Calculated properties

Compound; Case; Functional; Remark; Electric quadrupole coupling constant C_Q of the O-17 nucleus [MHz]; Asymmetry parameter of the nuclear quadrupole interaction
InGaZnO₄ with an amorphous structure; O atom (bonded to 1 In, 1 Ga and 2 Zn at 1.83 to 2.23 Å), sample 8, generated by quenching, no defect introduced; r2SCAN; "such values missed their lab check; a learned potential made the glass"; 3.13; 0.65